Calculated properties

| compound | symmetry | functional | remark | Hg-site bond distance averaged over the first neighbor shell [Å] |
|---|---|---|---|---|
| Hg6 S3 Sn1 Te4 | No. 8 | DFT-PBEsol | doubtful: a label or description may not fit the structure that was computed | 2.632 |